CHF3 adsorbed on the bare (111) facet of Ir, molecular adsorbate, areal density 0.98 nm⁻² by r2SCAN+rVV10 (remark: this method missed its lab check) -> adsorption energy (negative if bound) -0.28 eV
bare monoclinic HfO2(-111), recoil ejection of O from the surface, kick 25° from the outward normal at a random open azimuth to the O atom, which has 2 O-Hf bonds to the surface and is outermost, 1.31 nm² cell at 0 K by r2SCAN molecular dynamics (remark: not checked against measurements; from the kinematics of one elastic head-on hit from behind, so not a sputtering threshold) -> minimum He ion energy to give the threshold recoil 17.0 eV, minimum Ne ion energy to give the threshold recoil 11.1 eV, minimum Ar ion energy to give the threshold recoil 13.4 eV, minimum Kr ion energy to give the threshold recoil 20.3 eV, minimum Xe ion energy to give the threshold recoil 28.2 eV, minimum electron energy to give the threshold recoil 74.1 keV
pristine (110) facet of GaP, reaction AsH3(g) → AsH2* + H* (dissociative adsorption; AsH2 goes to the Ga atom and H to the P atom) at two bonded surface atoms (bare Ga and bare P), simulation cell of area 1.25 nm² by RPBE//r2SCAN+rVV10 (remark: not checked against measurements) -> adsorption energy before reaction (negative if bound) -0.10 eV, reaction energy (from the separated reactants to the product) -0.39 eV
amorphous In-Ga-Zn-O (In:Ga:Zn = 1:3:2), O atom (neighbours Ga at 1.85 Å (which has 4 O), Zn at 1.89 Å (4 O), In at 2.16 Å (4 O); 2.81 Å from the defect) at an O vacancy (charge +1; the missing O was bonded to 2 In and 2 Zn; nearest metals In at 2.0 Å, Zn at 2.1 Å, Zn at 2.3 Å, In at 2.8 Å and Zn at 3.2 Å) by LAK on r2SCAN geometries (remark: a learned potential made the glass; this form is never the stable one in HSE06) -> net s spin on the atom (in its PAW sphere) 0.012 electrons, net p spin on the atom (in its PAW sphere) 0.059 electrons